First-principles data

| Compound | Case | Functional | Remark | Result |
|---|---|---|---|---|
| arsenic substituting for silicon at the (211) twin boundary in C11b MoSi2 | one solute per 0.85 nm² of GB, occupying the Si site that is most compressed | r2SCAN | not checked against measurements | ΔE_seg from a substitutional site in bulk MoSi2 (negative = attractive) 0.15 eV |
| tetragonal MoSi2(110) ∥ 3C-SiC(111) (Si-terminated) coincidence interface with Ti on an Mo site | substitutional on Mo (3.4 Å from the interface plane, one solute per 0.71 nm²), 4:9 commensurate cells, misorientation 0.1°, SiC strains -2% and -2.3% | r2SCAN | not checked against measurements; an idealized interface, with no sites tried inside the SiC | ΔE_seg from a substitutional site in bulk MoSi2 (negative = attractive) -0.11 eV |
| Co-substituted Si site at the tetragonal MoSi2(110)–β-Si3N4(0001) coincidence-lattice interface | most compressed Si site, solute density 1/0.53 nm⁻², coincidence cell 3:1, twist 29.9°, ε(Si3N4) = 3.1%, 2.8% | r2SCAN | not checked against measurements; an idealized interface, with no sites tried inside the Si3N4 | ΔE_seg from a substitutional site in bulk MoSi2 (negative = attractive) -0.71 eV |
| substitutional Al on a Mo site at the tetragonal MoSi2(110)/bilayer-graphene coincidence interface | most compressed Mo site, substitutional, solute density 1 per 0.71 nm², matching ratio 4:13 surface cells, θ = 13.9°, graphene strain of 2.1% and 1.8% | r²SCAN+rVV10 | not checked against measurements; an idealized interface, with no sites tried inside the graphene | ΔE_seg from a substitutional site in bulk MoSi2 (negative = attractive) -0.67 eV |
| As replacing Si at the coincidence heterointerface of the tetragonal polymorph of MoSi2, (110) face, and the Ta-terminated (0001) face of WC-prototype TaN | Γ = 1/0.71 atoms/nm², 4:9 interface supercell, twisted by 0.1°, TaN lattice strained 2.8% and 2.5% | r2SCAN | not checked against measurements; an idealized interface, with no sites tried inside the TaN | minimum segregation energy over all sites, relative to a substitutional site in bulk MoSi2 (negative if bound) -0.17 eV |
| Si-site S at the commensurate tetragonal MoSi2(110)/TiN(111) heterointerface, N-terminated on the TiN side | Γ = 1/0.71 atoms/nm², 4:9 interface supercell, twisted by 0.1°, TiN lattice strained 0.9% and 0.6% | r2SCAN | not checked against measurements; an idealized interface, with no sites tried inside the TiN | minimum segregation energy over all sites, relative to a substitutional site in bulk MoSi2 (negative if bound) -1.62 eV |
| C substituting for Si at the coincidence interface of tetragonal MoSi2(110) with O-terminated α-quartz SiO2(0001) | substitutional on Si (1.7 Å from the interface plane, one solute per 1.59 nm²), 9:7 commensurate cells, misorientation 19°, SiO2 strains 4.4% and 4% | r2SCAN | not checked against measurements; an idealized interface, with no sites tried inside the SiO2; the partner has distorted | ΔE_seg from a substitutional site in bulk MoSi2 (negative = attractive) -1.56 eV |